According to HSE06+D3, In4Bi2Se9 [P21/m, monoclinic] has a mean atomic volume of 26 Å^3/atom.
According to HSE06 with spin-orbit coupling where it matters, averaged at 300 K, over all directions, defect chalcopyrite Ga2ZnTe4 has a ⟨m_h*⟩ (HSE06) of 0.53 m_e.
At the DFT (r2SCAN) level, Si in an interstitial position in Zr3O [R-3c, rhombohedral] shows a Si binding energy (one added atom) of -1.21 eV, a relaxation volume of one Si interstitial of 18.6 Å³ and a difference in total cell magnetic moment (with minus without one interstitial Si atom) of 0.00 Bohr magnetons.
At the HSE06+D3 level, Pb15HgO16 [Cm] shows a magnetic moment per atom of 0.0 μB/atom.
According to r²SCAN+rVV10, Ga2Ni3Ca [P6/mmm, hexagonal] has a volumetric mass density of 6.73 g/cm3, an E_hull (compound itself excluded from the hull) of -32 meV atom⁻¹, an E_coh of 4.29 eV atom⁻¹ and an electronic density of states at the Fermi level N(E_F) of 0.28 per eV per atom.
According to the study of adsorption in HSE06 (starting from r²SCAN's structures), the (100) facet of Zn2MgS3 [Cmc21, orthorhombic] has a HSE06 adsorption energy of H of 1.93 eV.
According to DFT (r2SCAN), Al32O [P-43m, cubic] (NM calculation) has a mean atomic volume of 16 Å^3/atom.
At the r²SCAN+U level, NiCsAsO4 [R-3, rhombohedral] shows a heat of formation of -1.7 eV atom⁻¹.